Task: estimate the r²SCAN on r²SCAN+rVV10 geometries result for an unsupported (100) thin film of β-phase (C2/m) Ga2O3 with a thickness of 6 cation layers (indexed on a 12.2 × 3.0 × 5.8 Å cell, 2×1 cell, bare, doped with 1 Si for Ga and 1 N for O per 35 Å² cell, dopants in the second cation layer) (remark: the same calculation in r2SCAN+rVV10 missed its lab check).
Answer: segregation energy from the film's middle (negative if favorable) -0.145 eV per Si

Q: What does LDA on r²SCAN+rVV10 geometries give for a free-standing (111) slab of polar orthorhombic (Pca21) ZrO2 with 6 cation layers (silicon substituted for zirconium in the surface cation layer on the negative polar side, 1 per 92 Å² (1×2) cell, each cell with 2 OH⁻ added on the positive side and 2 H⁺ on the negative, polar axis along c) (remark: the same calculation in r2SCAN+rVV10 missed its lab check)?
A: The segregation energy from the film's middle (negative if favorable) is -1.064 eV per Si.

Task: estimate the r²SCAN+rVV10 result for a free-standing (111) slab of polar orthorhombic (Pca21) Hf0.5Zr0.5O2 with 6 cation layers (polar axis c, Hf and Zr in alternate planes, with 1 × (OH⁻ added on the positive face and H⁺ added on the negative face), doped with 1 Si for Hf per 45 Å² cell, dopants in the outermost cation layer at the polarization's negative face) (remark: this method missed its lab check; includes a lasting rearrangement of the host).
Answer: segregation energy from the film's middle (negative if favorable) -1.466 eV per Si